| formula | symmetry | theory | remark | result |
|---|---|---|---|---|
| Fe3(SO4)2(OH)5·2H2O | P1, #1 | r2SCAN+U+rVV10 and HSE06 | signs depend on the cell's orientation | piezoelectric charge constant (d11) -0.6 pC/N; piezoelectric charge constant (d12) 1.5 pC/N; piezoelectric charge constant (d13) 3.6 pC/N; piezoelectric charge constant (d14) 0.3 pC/N; piezoelectric charge constant (d15) 10.3 pC/N; piezoelectric charge constant (d16) 2.6 pC/N |
| LaAuSn | F-43m | DFT (r2SCAN) | signs depend on the cell's orientation | piezoelectric charge constant (d14) 13.1 pC/N |
| LiAlSe2 | Pna21 | DFT (r2SCAN) | signs depend on the cell's orientation | piezoelectric charge constant (d15) -6.9 pC/N; piezoelectric charge constant (d24) -3.6 pC/N; piezoelectric charge constant (d31) -1.3 pC/N; piezoelectric charge constant (d32) -3.6 pC/N; piezoelectric charge constant (d33) 4.5 pC/N |
| SrMgSi2P4 | I-4 | DFT (r2SCAN) | signs depend on the cell's orientation | piezoelectric charge constant (d14) 8.4 pC/N; piezoelectric charge constant (d15) 1.4 pC/N; piezoelectric charge constant (d31) 3.7 pC/N; piezoelectric charge constant (d36) 55.5 pC/N |
| Cu2InAlSeS3 | P1 | DFT (r2SCAN) | signs depend on the cell's orientation | piezoelectric charge constant (d21) -0.5 pC/N; piezoelectric charge constant (d22) -0.3 pC/N; piezoelectric charge constant (d23) 0.3 pC/N; piezoelectric charge constant (d24) 0.0 pC/N; piezoelectric charge constant (d25) 4.3 pC/N; piezoelectric charge constant (d26) 0.2 pC/N |
| ScZrMoO6 | P42nm, #102 | r2SCAN+U and HSE06 | signs depend on the cell's orientation | piezoelectric charge constant (d15) -0.6 pC/N; piezoelectric charge constant (d31) -0.6 pC/N; piezoelectric charge constant (d33) 1.1 pC/N |
| NbV2O6 | P1, #1 | r2SCAN+U and HSE06 | signs depend on the cell's orientation | piezoelectric charge constant (d31) -3.3 pC/N; piezoelectric charge constant (d32) 0.9 pC/N; piezoelectric charge constant (d33) -1.5 pC/N; piezoelectric charge constant (d34) -3.1 pC/N; piezoelectric charge constant (d35) -2.6 pC/N; piezoelectric charge constant (d36) 1.5 pC/N |
| Nowotny–Juza LiZnN | - | DFT (r2SCAN) | signs depend on the cell's orientation | piezoelectric charge constant (d14) 4.0 pC/N |
| MgInGaSe4 | I-4 | r2SCAN+rVV10 and r2SCAN | signs depend on the cell's orientation | piezoelectric charge constant (d14) 5.6 pC/N; piezoelectric charge constant (d15) 0.7 pC/N; piezoelectric charge constant (d31) -2.1 pC/N; piezoelectric charge constant (d36) 8.4 pC/N |
| FeSi4P4 | P1 | DFT (r2SCAN) | signs depend on the cell's orientation | piezoelectric charge constant (d31) 0.1 pC/N; piezoelectric charge constant (d32) -0.2 pC/N; piezoelectric charge constant (d33) 0.6 pC/N; piezoelectric charge constant (d34) 1.3 pC/N; piezoelectric charge constant (d35) -0.8 pC/N; piezoelectric charge constant (d36) 0.3 pC/N |
| TlV5S8 | Cm | r2SCAN and HSE06 | signs depend on the cell's orientation | piezoelectric charge constant (d11) 1.7 pC/N; piezoelectric charge constant (d12) 1.0 pC/N; piezoelectric charge constant (d13) -1.9 pC/N; piezoelectric charge constant (d15) -0.5 pC/N; piezoelectric charge constant (d24) -5.4 pC/N; piezoelectric charge constant (d26) 5.9 pC/N |
| MgBeSn2P4 | I-4, #82 | DFT (r2SCAN) | signs depend on the cell's orientation | piezoelectric charge constant (d14) 0.9 pC/N; piezoelectric charge constant (d15) -0.4 pC/N; piezoelectric charge constant (d31) -0.6 pC/N; piezoelectric charge constant (d36) 0.1 pC/N |